DFT-r2SCAN run on cotunnite hafnium oxide (Pnma) finished: magnetic moment = 0.0 Bohr magnetons per atom
HSE06 with independent particles run on CuNbO3 (C2/m) finished: independent-particle optical dielectric constant from the HSE06 band structure = 4.72, optical absorption coefficient at 193 nm (HSE06 bands) = 76.18 per μm
DFT-r2SCAN run on Hf2CuSi2 (P4/mbm), (211) surface finished: E_vac − EF = 4.1 eV
r²SCAN, from the Fermi surface run on BiSc₂Te (Pbcm) finished: average plasma frequency = 2.91 eV
DFT-r2SCAN run on CGaNbSc (P6₃mc) finished: ωln = 18.6 meV, λ⟨ω²⟩ (r2SCAN) = 329 meV²
DFT-r2SCAN run on COY₂ (R3̄m) finished: atomic volume = 15 Å3/atom
DFT-HSE06 run on B₂GaO₆Sc (R3̄) finished: heat of formation = -2.7 eV per atom
an independent-particle absorption spectrum (r²SCAN, shifted to HSE06's gap) run on Na₂Se₃Zn₂ (C2/c) finished: calculated optical absorption edge minus bandgap = 0.12 eV
DFT-HSE06 run on delafossite copper aluminum oxide (R3̄m) finished: heat of formation = -2.2 eV per atom
r²SCAN+rVV10 run on BeO₃Zn₂ (Cmc2₁), temperature: 300 finished: phonon thermal conductivity along the c axis at 300 K from r2SCAN Boltzmann transport calculations = 22.48 W m-1 K-1
r²SCAN+rVV10 run on Nb₈Ru (Fmmm), (101) face finished: E_vac − EF = 4.0 eV
DFT-r2SCAN run on AlPt₅Sb (P4/mmm) finished: magnetic moment = 0.0 Bohr magnetons per atom